Calculations on Cd2YSbO6 [R3] with vdW-DF-cx yield an E_f of -2.08 eV per atom.

Calculations on CoNiZn₂ [P4/mmm] with SevenNet-0 (machine-learned potential) (remark: doubtful: it relaxed to a cell whose proportions differ from the given one's by over 8%; without LO-TO splitting) yield a maximum zone-center phonon frequency (no LO-TO splitting) of 249 cm-1.

Calculations on Sc₂Se₃ [Pnma] with SevenNet-l3i5 (machine-learned potential) (remark: without LO-TO splitting) yield a maximum zone-center phonon frequency (no LO-TO splitting) of 265 cm-1.

Calculations on W3NbC2Si2 [P3m1] with HSE06 (remark: doubtful: it includes the strain energy of another functional's geometry) yield an E_f of -0.10 eV per atom.

With PBEsol, we obtain for LaCd₂HgSi [I4mm] an E_f of -0.40 eV per atom.

With PBEsol, we obtain for Ti₃Mo₂Cu [P4/mmm] a volume of 14.9 A^3/atom.

With PBEsol, we obtain for K₄SeTe [R-3m] an average high-frequency dielectric constant of 3.468, a direction-averaged n(0) of 1.862 and a Δn (ne − no) of 0.000.

Calculations on SiGe₂P₃ [P-1] with rVV10 yield a calculated energy gap of 0.00 eV.